Calculated properties

compound; symmetry; system; theory; remark; top optical phonon [cm-1]
MgHgS2; R3m; -; PET-MAD-S 1.6 (machine-learned potential); without LO-TO splitting; 332
Ga3Al4As7; R3m; R3m order with 29% unlike pairs; GFN1-xTB (tight binding); without LO-TO splitting; 362
PbSn; R-3m; ε_biax = -3% in the (10-10) plane; MACE-MPA-0 (machine-learned potential); without LO-TO splitting; 87
Cu2ScAlO4; C2/m; -; SevenNet-l3i5 (machine-learned potential); without LO-TO splitting; 696
CrFeHgZn; P4mm; -; SevenNet-0 (machine-learned potential); "not the ground state; without LO-TO splitting"; 193
Bi2SSeTe; -; sheet, -0.75% in-plane biaxial strain; PET-OMat-S (machine-learned potential); without LO-TO splitting; 219
SnSiO4; Cmmm; +6.75% shear strain between [001] and [010]; r²SCAN; without LO-TO splitting; 860
copper monotelluride (CuTe); F-43m; -; PET-MAD-S 1.6 (machine-learned potential); without LO-TO splitting; 191
YSc2GaN4; R3m; on the lattice of YSc2InN4; PBE; without LO-TO splitting; 569
Cd3MgZn2O6; P31m; uniaxial [11-20] strain of -1%; MACE-MPA-0 (machine-learned potential); without LO-TO splitting; 526
Pt4SiGe; P-6m2; -; MACE-MPA-0 (machine-learned potential); without LO-TO splitting; 252
Ti2MoCo; P4/mmm; -; MACE-MPA-0 (machine-learned potential); without LO-TO splitting; 279